{"compound": "ordered In1.5Ga1.5N2Sb", "space_group": "Cm", "system": "(100) biaxial strain, ε = -1.5%", "method": "DFT (PBEsol)", "length of lattice vector a [Å]": 12.88, "b-axis lattice constant [Å]": 3.418, "unit-cell edge length c [Å]": 10.09, "crystal density [g/cm^3]": 6.768, "average nearest-neighbor distance [Å]": 2.126, "shortest In–neighbor distance in the first coordination shell [Å]": 2.139}
{"compound": "cesium hexabromoselenate", "space_group": "Fm-3m", "system": "(001) biaxial strain, ε = +1%", "method": "r2SCAN+D3(BJ)-ATM", "V/N [A^3/atom]": 35.0}
{"compound": "PbSi5C3Ge3", "space_group": "Pm", "method": "PET-OMat-S (machine-learned potential)", "V/N [A^3/atom]": 16.8}
{"compound": "zirconium orthosilicate", "space_group": "P4/nbm", "system": "under +1.5% shear between [100] and [001]", "method": "DFT (r2SCAN)", "remark": "doubtful", "average electron effective mass [m0]": 2.06}
{"compound": "lithium tetrachlorogallate", "space_group": "C2/m", "system": "-3% axial strain in the [010] direction", "method": "PBE+D3(BJ)", "elastic strain energy [meV atom⁻¹]": 4.216, "uniaxial stress (tension positive) [GPa]": -2.127}
{"compound": "ordered Ga0.2Al0.8P0.8As0.2", "space_group": "R3m", "system": "pressure: 8 GPa", "method": "DFT (r2SCAN)", "length of lattice vector a [Å]": 3.798, "unit-cell edge length c [Å]": 46.52, "crystal density [g/cm^3]": 3.228, "average nearest-neighbor distance [Å]": 2.316, "shortest P–neighbor distance in the first coordination shell [Å]": 2.308, "first-shell P bond distance (max.) [Å]": 2.319}
{"compound": "ordered Ge0.5Sn0.5O2", "space_group": "P312", "method": "DFT (PBEsol)", "ΔHf [eV atom⁻¹]": -1.50}
{"compound": "cesium calcium fluoride", "space_group": "Pm-3m", "system": "fixed CsPbF3 cell", "method": "DFT (PBEsol)", "average nearest-neighbor distance [Å]": 2.607, "average of the 6 shortest interatomic distances from the Ca site [Å]": 2.407}